First-principles data

compound	symmetry	system	theory	remark	result
reaction Ru(tmm)(CO)3* → Ru(CO)3* + tmm* on Ru(0001) precovered with 10.1 H per nm²	-	1.59 nm² cell, tmm: trimethylenemethane	RPBE//rev-vdW-DF2	the search may have missed a lower arrangement of the layer; DFT didn't follow the whole path; the clean surface's value is doubtful	difference in gas-referenced transition-state energy between the covered and clean surfaces (covered − clean) 0.72 eV
cubic strontium titanium trioxide	-	interstitial Co (Co(i))	r²SCAN	-	shortest Co–O separation, defect charge +4 1.76 Å; shortest Co–O separation, defect charge +3 1.81 Å; shortest Co–O separation, defect charge +2 1.84 Å; shortest Co–O separation, defect charge +1 1.91 Å
rock-salt MgO supercell with 2 of its 16 Mg atoms replaced by Be	-	one quasi-random cell, (001) film clamped to the lattice of TiN, space group P1, pseudocubic axes a ≤ b, single domain at 0 K and fixed strain	GGA-PBEsol	not checked against measurements; r2SCAN+rVV10 missed a lab check of how strain shifts anatase's soft mode; r2SCAN+rVV10 misses the rise in permittivity seen in real (Be,Mg)O films	polarisation response to a 1 MV/cm field normal to the film, in the more polarisable sense 0.78 μC/cm²; volumetric energy storage density (ESD) at 1 MV/cm across the film thickness in the softer bias polarity 0.40 J/cm³
a-InGaZnO4 at a low density of 4.75 g/cm³	-	O atom (neighbours Zn at 1.89 Å (which has 4 O), Zn at 2.01 Å (4 O), In at 2.07 Å (5 O)), defect-free, melt-quenched sample 7	r²SCAN	not checked against measurements; a learned potential made the glass	ΔEB(O 1s, initial state) with respect to the pristine-film O average -0.37 eV
elementary step SiClF* + * → SiF* + Cl* on Mo5Si3(110) with Si termination	-	-	harmonic transition-state theory on optB88-vdW//rev-vdW-DF2	the same calculation in rev-vdW-DF2 missed its lab check on barriers	decadic logarithm of the forward rate coefficient in s⁻¹ at 200 °C 3.6; decadic logarithm of the forward rate coefficient in s⁻¹ at 300 °C 5.2; decadic logarithm of the forward rate coefficient in s⁻¹ at 400 °C 6.3; common logarithm of the rate constant of the back reaction in s⁻¹ per site, at 300 °C and unit coverages 3.4
a 3-atom Co cluster on bare β-Si3N4(0001)	-	lowest form found, unreacted with the surface	rev-vdW-DF2	the same calculation in r2SCAN+rVV10 missed its lab check; a much lower form may have been missed; the surface is metastable, as it has a lower form	Eb/n relative to isolated adatoms (positive = attractive) 0.14 eV; detachment energy of one atom to an isolated adatom 0.38 eV; ΔE per atom relative to bulk metal 0.51 eV; E_bind per atom, free-atom reference (positive = stable) 4.66 eV
LaIr2As2	P4/nmm	relaxed using the r2SCAN functional	r2SCAN + spin-orbit coupling + Boltzmann transport with a constant mean free path	the same calculation in r2SCAN missed its lab check	ordinary Hall coefficient for B ∥ a and ωcτ ≪ 1 at 295 K (RH < 0 for electrons) 1.40 ×10⁻¹⁰ m³/C; 295 K low-field ordinary Hall coefficient (B along c, electrons negative, holes positive) 5.22 ×10⁻¹⁰ m³/C; ordinary Hall effect (OHE) coefficient averaged over orientations at 295 K (weak field, negative for electrons) 2.67 ×10⁻¹⁰ m³/C
hafnium(IV) oxide	Pca21	Hf-site Pb (Pb(Hf))	DD-RSH-CAM	spin-orbit coupling matters here, and is left out	ε(0/2−) − Ev 3.87 eV; Ec − ε(0/2−) 3.24 eV
elementary step *Mo(CH3C(O)CC(CH3)O)(acac) → *Mo(acac) + *CH3C(O)CC(CH3)O over Mo(110)	-	acac: acetylacetonate	harmonic transition-state theory on optB88-vdW//rev-vdW-DF2	the same calculation in rev-vdW-DF2 missed its lab check on barriers; the barrier may be too low, as DFT didn't follow the whole path; the barrier may be far too high, as the path may not begin at the reactant's lowest pose; DFT didn't follow the whole path	decadic logarithm of the forward rate coefficient in s⁻¹ at 200 °C -3.9; decadic logarithm of the forward rate coefficient in s⁻¹ at 300 °C -0.9; decadic logarithm of the forward rate coefficient in s⁻¹ at 400 °C 1.3; common logarithm of the rate constant of the back reaction in s⁻¹ per site, at 300 °C and unit coverages 0.1
zinc-blende indium monoarsenide	F-43m	In-site Ge (Ge(In)), q = +1, defect density 1×10²⁰ cm⁻³, RTA at 300 K, without phonon-carrier scattering	r2SCAN + T-matrix and Boltzmann transport	this method missed its lab check on dopants that give free carriers; the defect's scattering is probably a little low; the host's gap nearly or wholly closes in this functional	phonon frequency f_50 at 50% of the accumulated κph 1.0 THz; phonon mean free path at 50% cumulative thermal conductivity 410 nm
bixbyite In2O3	Ia-3	P on O's site, net spin 1 μB at charge +4 and 0 μB at charge +3	DD-r2SCAN + one-dimensional multiphonon theory with HSE06 coupling	it has rearranged away from the named sites; one charge is never the lowest (negative U); one vibration describes it poorly; from an extrapolated curve; near or past the s-wave limit, so it only shows fast capture; such values missed their lab check badly, and real capture can be far faster	direct nonradiative multiphonon electron capture cross section at T = 300 K, initial charge state +4 1.9e-15 cm²
non-resonant production of the Au⁺/H⁻ ion pair by electron impact on gaseous AuH	-	-	CCSD(T)//ωB97X-D3(BJ)	not checked against measurements	thermodynamic threshold (T = 0 K) 11.54 eV